Lu$_6$ThPdGe$_2$Si$_{10}$ (Pm) was studied in DFT (r2SCAN), where its volume equals 19 Å³/atom.
Ba3TaF11 (Fmmm) was studied in r2SCAN+rVV10, where its energy of formation equals -4.0 eV/atom.
RuIrSiP (P2$_1$/c) was studied in DFT (r2SCAN), where its shear modulus equals 92 GPa and its Young's modulus equals 244 GPa.
RhTaO$_4$ (Pca2$_1$) was studied in HSEsol, where its energy of formation equals -2.2 eV/atom.
Within r2SCAN+rVV10, Bi12HfO20 (I23) is found to have a net moment of 0.0 μB/atom.
the (105) LuIr$_2$B$_2$ surface (I4/mmm) was studied in DFT (PBEsol), where its work function equals 3.7 eV.
HgTe7 (P3121) was studied in r2SCAN+rVV10, where its bulk modulus equals 23 GPa.
Within DFT (r2SCAN), AgZr$_6$C$_3$S$_6$ (P$\bar{3}$1m) is found to have a bulk modulus of 71 GPa.
CaAlSnN$_3$ (R3m) was studied in hybrid DFT (HSE06), where its theoretical band gap equals 3.5 eV.
Hf4Ta2TlB8Bi (C2/c) was studied in DFT (r2SCAN), where its density equals 12.15 g/cm³, its energy above competing phases equals 77 meV/atom, its cohesive energy equals 6.73 eV/atom and its states at Fermi level equals 0.17 per eV per atom.
Within r2SCAN+rVV10, the (10$\bar{1}$3) CsXe$_{34}$I surface (P$\bar{6}$m2) is found to have a surface energy of 0.1 J/m2.
Measurements on CdSnAs2 (I-42d) find a formation enthalpy of -60.7 kJ/mol. CdSnAs$_2$ (Pbam) was studied in DFT (PBEsol), where its energy of formation equals 0.0 eV/atom.